Computed values

compound  system  method  remark  result
bond-breaking step CH3CO* → CH2CO* + hydrogen adatom on iridium (111) with a preadsorbed CO density of 7.8 nm⁻²  1.03 nm² surface supercell  harmonic transition-state theory on RPBE//rev-vdW-DF2  the layer rearranges into a higher form than its reference, and a lower one may exist  log10 k_fwd (s⁻¹) at 200 °C -3.1; log10 k_fwd (s⁻¹) at 300 °C -0.4; log10 k_fwd (s⁻¹) at 400 °C 1.5; lg(k_rev/s⁻¹) at 300 °C, site-normalised, unit coverages 5.8
dissociation of adsorbed SiHOC(CH3)(CHC(CH3)(O)) into adsorbed SiOC(CH3)(CHC(CH3)(O)) and an adsorbed H atom on the (0001) surface of Ru  -  harmonic transition-state theory on optB88-vdW//rev-vdW-DF2  the same calculation in rev-vdW-DF2 missed its lab check on barriers  log10 k_fwd (s⁻¹) at 200 °C 11.1; log10 k_fwd (s⁻¹) at 300 °C 11.5; log10 k_fwd (s⁻¹) at 400 °C 11.8; lg(k_rev/s⁻¹) at 300 °C, site-normalised, unit coverages 10.4
the reaction CHCHCHO* + O* → CHCHCO* + OH* on Cu(111)  -  harmonic transition-state theory on RPBE//rev-vdW-DF2  -  log10 k_fwd (s⁻¹ per site, unit coverages) at 200 °C -0.1; log10 k_fwd (s⁻¹ per site, unit coverages) at 300 °C 2.2; log10 k_fwd (s⁻¹ per site, unit coverages) at 400 °C 3.8; lg(k_rev/s⁻¹) at 300 °C, site-normalised, unit coverages 0.7
the reaction CCCHCHCC* → CCHCHCC* + C* on Mo(110)  -  harmonic transition-state theory on optB88-vdW//rev-vdW-DF2  the same calculation in rev-vdW-DF2 missed its lab check on barriers  log10 k_fwd (s⁻¹) at 200 °C 1.3; log10 k_fwd (s⁻¹) at 300 °C 3.4; log10 k_fwd (s⁻¹) at 400 °C 4.8; lg(k_rev/s⁻¹) at 300 °C, site-normalised, unit coverages 2.5
reaction NbH3Cp2* → NbH2Cp2* + H* on Si-terminated NbSi2(10-12)  -  harmonic transition-state theory on RPBE//rev-vdW-DF2  the surface itself rearranges  log10 k_fwd (s⁻¹) at 200 °C 4.9; log10 k_fwd (s⁻¹) at 300 °C 6.2; log10 k_fwd (s⁻¹) at 400 °C 7.2; lg(k_rev/s⁻¹) at 300 °C, site-normalised, unit coverages -1.6; base-10 logarithm of the reactive sticking coefficient at 300 °C -10.4
surface reaction Ti(NH2)Cl3(ads) → Ti(HCl)(NH)Cl2(ads) on TiN(100) with N/Ti termination  -  harmonic transition-state theory on RPBE//rev-vdW-DF2  -  log10 k_fwd (s⁻¹) at 200 °C -9.3; log10 k_fwd (s⁻¹) at 300 °C -5.1; log10 k_fwd (s⁻¹) at 400 °C -2.1; log₁₀ of the backward rate constant k_b (s⁻¹) at 300 °C 13.1
elementary step Rh(CH2CHCH2)3* + O* ⟶ Rh(CH2CHCH2)2* + CH2CHCH2O* on O-precovered Rh(111) at 10.2 O per nm²  1.57 nm² surface supercell  harmonic transition-state theory on RPBE//rev-vdW-DF2  only an estimate, as no saddle converged; may be too fast, as any rise to the separated fragments isn't counted  log10 k_fwd (s⁻¹ per site, unit coverages) at 200 °C 5.7; log10 k_fwd (s⁻¹ per site, unit coverages) at 300 °C 7.0; log10 k_fwd (s⁻¹ per site, unit coverages) at 400 °C 8.0
the reaction SiI2CH2CHCH2* → CH2CHCH2* + SiI2* on Co/Si-terminated CoSi(100)  -  harmonic transition-state theory on rev-vdW-DF2  this method missed its lab check on barriers; a pose with a barely broken bond is lower; close to its periodic image, so may depend on the cell's size  log10 k_fwd (s⁻¹) at 200 °C 5.2; log10 k_fwd (s⁻¹) at 300 °C 6.5; log10 k_fwd (s⁻¹) at 400 °C 7.5